DFT results

| Crystal | Space group | Case | Theory | Result |
|---|---|---|---|---|
| platinum dialuminide (PtAl$_{2}$) | Fm$\bar{3}$m | sodium on the aluminum site | r²SCAN | Bader charge of Na 0.76 e; magnetic moment of Na 0 μB; relaxation volume 6.3 Å³; shortest Na-Pt distance 2.69 Å; shortest Na-Al distance 3.00 Å |
| zirconium carbide (ZrC) | Fm$\bar{3}$m | sodium hopping between interstitial positions | r²SCAN | Bader charge of Na (at the transition state) 0.70 e; magnetic moment of Na (at the transition state) 0 μB; relaxation volume (at the transition state) 19.2 Å³; shortest Na-C distance (at the transition state) 2.02 Å; shortest Na-Zr distance (at the transition state) 2.15 Å |